formula & symmetry & functional & result \\
\hline
Ta$_2$CrRu$_3$ & No. 166 & GGA-PBEsol & density 13.56 g/cm³; mean distance to the nearest neighbour 2.572 Å; lattice constant a 5.105 Å; lattice constant c 11.67 Å; mean distance from Ru to its 12 nearest neighbours 2.712 Å \\
Ta$_6$Ag$_3$Au & No. 38 & r²SCAN & density 15.22 g/cm³; mean distance to the nearest neighbour 2.810 Å; lattice constant a 4.760 Å; lattice constant b 4.759 Å; lattice constant c 15.47 Å; mean distance from Ag to its 14 nearest neighbours 3.028 Å \\
TaNb2WO8 & Imm2 & r2SCAN+D3(BJ) & density 7.836 g/cm³; mean distance to the nearest neighbour 2.030 Å; lattice constant a 2.912 Å; lattice constant b 19.36 Å; lattice constant c 5.102 Å; mean distance from O to its 3 nearest neighbours 2.062 Å \\
MoCuRu$_3$Ni$_3$ & No. 25 & r²SCAN & density 10.55 g/cm³; mean distance to the nearest neighbour 2.543 Å; lattice constant a 2.665 Å; lattice constant b 8.231 Å; lattice constant c 4.582 Å; mean distance from Ru to its 12 nearest neighbours 2.620 Å \\
Ti4Ta3NbTe4 & I4mm & r2SCAN+D3(BJ) & density 8.848 g/cm³; mean distance to the nearest neighbour 2.822 Å; lattice constant a 4.887 Å; lattice constant c 21.02 Å; mean distance from Nb to its 14 nearest neighbours 3.068 Å; mean distance from Ta to its 14 nearest neighbours 3.067 Å \\
Co6Pd2Ni & C2/m & GGA-PBEsol & density 10.10 g/cm³; mean distance to the nearest neighbour 2.431 Å; lattice constant a 10.69 Å; lattice constant b 3.567 Å; lattice constant c 5.668 Å; β of the conventional cell 108.0 ° \\
HfTa$_4$CN$_3$ & No. 8 & r²SCAN & density 14.78 g/cm³; mean distance to the nearest neighbour 2.168 Å; lattice constant a 9.837 Å; lattice constant b 4.409 Å; lattice constant c 6.963 Å; β of the conventional cell 134.6 ° \\
V$_4$AlGa & No. 65 & r²SCAN & density 5.991 g/cm³; mean distance to the nearest neighbour 2.565 Å; mean distance from Ga to its 10 nearest neighbours 2.703 Å; mean distance from Al to its 10 nearest neighbours 2.702 Å \\
Sc$_4$Rh$_8$TlInAl$_2$ & No. 139 & r²SCAN & density 9.116 g/cm³; mean distance to the nearest neighbour 2.702 Å; lattice constant a 6.279 Å; lattice constant c 12.72 Å; mean distance from In to its 8 nearest neighbours 2.763 Å; mean distance from Tl to its 8 nearest neighbours 2.799 Å \\
SrCaAs$_2$P$_4$ & No. 1 & HSE & density 3.699 g/cm³; mean distance to the nearest neighbour 2.419 Å; lattice constant a 4.537 Å; lattice constant b 6.728 Å; lattice constant c 6.950 Å; mean distance from Ca to its 9 nearest neighbours 3.196 Å \\
Sr$_2$HfZrO$_6$ & No. 225 & GGA-PBEsol & density 6.446 g/cm³; mean distance to the nearest neighbour 2.222 Å; lattice constant a 8.230 Å; mean distance from Sr to its 12 nearest neighbours 2.910 Å \\
MgAlFe$_2$Ni$_4$C$_2$ & No. 139 & GGA-PBEsol & density 6.742 g/cm³; mean distance to the nearest neighbour 2.013 Å; lattice constant a 5.317 Å; lattice constant c 7.350 Å; mean distance from Mg to its 12 nearest neighbours 2.639 Å; mean distance from Al to its 12 nearest neighbours 2.639 Å \\